DFT results

We ran B3LYP-D4/C-PCM with 12 explicit outer waters on [Si(C4H4O5)(OH)3]⁻ dissolved in water (trigonal bipyramidal, singlet, ligand bound by 1 alcohol O and 1 carboxyl O, protonated at carboxyl O; ligand, in any protonation state: L-malate) and found that its mean bond length from Si to the ligand's alcohol O is 1.696 Å, its mean bond length from Si to the ligand's carboxyl O is 1.875 Å, its mean bond length from Si to hydroxide is 1.695 Å, its number of hydrogen bonds donated to the outer waters is 3 and its number of hydrogen bonds accepted from the outer waters is 8.
When [Si(C2H2O3)(OH)3]⁻ dissolved in water (trigonal bipyramidal, singlet, ligand bound by 1 alcohol O and 1 carboxyl O; ligand, in any protonation state: glycolate) is calculated with B3LYP-D4/C-PCM with 12 explicit outer waters, the mean bond length from Si to the ligand's alcohol O is 1.702 Å, the mean bond length from Si to the ligand's carboxyl O is 1.915 Å, the mean bond length from Si to hydroxide is 1.681 Å, the number of hydrogen bonds donated to the outer waters is 3 and the number of hydrogen bonds accepted from the outer waters is 6.
We ran B3LYP-D4/C-PCM with 12 explicit outer waters on [Si(C3H4O3)(OH)3]⁻ dissolved in water (trigonal bipyramidal, singlet, ligand bound by 1 alcohol O and 1 carboxyl O; ligand, in any protonation state: L-lactate) and found that its mean bond length from Si to the ligand's alcohol O is 1.694 Å, its mean bond length from Si to the ligand's carboxyl O is 1.902 Å, its mean bond length from Si to hydroxide is 1.685 Å, its number of hydrogen bonds donated to the outer waters is 3 and its number of hydrogen bonds accepted from the outer waters is 7.